Simulation summary

Crystal; Symmetry; Method; Computed band gap [eV]
C8H8I4; P21/c; r2SCAN; 2.62
IrSi4O10; P4/ncc; HSE06+D3; 2.65